Calculated properties

We ran Boltzmann equation in r²SCAN on LiBe₂AlS₄ (space group I4̄, #82) (temperature: 300, grain: 20) and found that its Tr(κ_L)/3 at room temperature from DFT (r2SCAN) and the Boltzmann transport equation is 37.97 W/m·K, its smallest principal value of the lattice thermal conductivity tensor at room temperature from the Boltzmann transport equation with r²SCAN is 35.27 W/m·K, its ratio of maximum to minimum directional lattice thermal conductivity at room temperature from the Boltzmann transport equation with the r2SCAN functional is 1.11, its mean relative phonon linewidth at room temperature (BTE, r2SCAN) is 0.54 %, its off-diagonal fraction κ_OD/κ_L at room temperature (BTE, r2SCAN) is 0.28 % and its isotropically averaged lattice contribution to the thermal conductivity for a crystallite size of 20 nm at room temperature (DFT, r2SCAN) is 7.1 W/m·K. We ran DFT-r2SCAN on Ti₂Ta₂PtC₃ (space group P6₃/mmc, #194) and found that its formation energy is -0.8 eV per atom. We ran r²SCAN+rVV10 on Er2HfS5 (space group Pnma) and found that its G-modulus is 54 GPa and its modulus of elasticity in tension is 136 GPa. We ran DFT-r2SCAN on the (213̄0) face of NaGeN (space group P6₃mc, #186) and found that its surface formation energy is 0.8 J m-2. We ran r²SCAN+rVV10 on the (101) surface of ScMgAl2 (space group P4/mmm) and found that its work function φ is 3.7 eV. When the (133) face of Nd₃WCr₂B₁₂ (space group Cmmm, #65) is calculated with DFT-r2SCAN, the work function φ is 3.7 eV. We ran r²SCAN+rVV10 on Si2P2O (space group P-3m1) and found that its mass density is 2.46 g/cm³, its energy above the lowest-energy combination of other phases is 76 meV/atom and its E_coh per atom is 4.88 eV per atom. We ran Boltzmann equation in PET-MAD, on a structure that the potential relaxed and DFT didn't on Mg₂NbO₂F₃ (space group Pmn2₁, #31) (temperature: 300) and found that its average phonon thermal conductivity at room temperature from Boltzmann transport with an ML potential is 13.46 W/m·K, its BTE-calculated κ_latt in the direction of easiest heat flow at room temperature (ML interatomic potential) is 23.01 W/m·K, its κ_L along the lowest-κ direction at room temperature (MLIP, BTE) is 3.87 W/m·K, its anisotropy factor κ_lat(max)/κ_lat(min) at room temperature from the BTE with MLIP force constants is 5.94, its mean phonon thermal conductivity κ_ph at room temperature for isotopically pure material (Boltzmann transport, machine-learned force field) is 13.60 W/m·K and its mean relative phonon linewidth at room temperature (BTE, machine-learning potential) is 1.01 %. When BeZnSb₄ (space group P4₁, #76) (temperature: 600, bands: hse06, carriers: electrons, doping: 19) is calculated with AMSET without the carriers' screening of phonons (r²SCAN's bands fitted to HSE06's, with spin-orbit coupling), the AMSET thermopower at n = 10¹⁹ cm⁻³ and T = 600 K is -490 μV K⁻¹, the n-type PF_max at 600 K calculated with AMSET is 131.9 μW/(cm K²), the maximum n-type power factor along the best axis at 600 K (AMSET) is 175.2 μW/(cm K²), the AMSET peak σS² along the most favourable axis divided by σS² along the least favourable axis at equal n-type doping and 600 K is 3.9 and the peak dimensionless figure of merit for electron carriers at 600 K with an assumed phonon thermal conductivity κ_ph is 2.59. When the (112̄0) face of Ba₃O (space group P6₃/mcm, #193) is calculated with r²SCAN+rVV10, the surface formation energy is 0.4 J m-2. When Pb₄Zr₃TiO₁₂ (space group Cm, #8) is calculated with DFT-HSE06, the high-frequency dielectric constant is 5.20, the lowest optical phonon frequency at Γ is 34 cm⁻¹ and the highest optical phonon frequency for q → 0 including the nonanalytic term is 745 cm⁻¹. When AgBi₃ (space group Imm2, #44) is calculated with r²SCAN+rVV10, the formation energy is 0.2 eV per atom.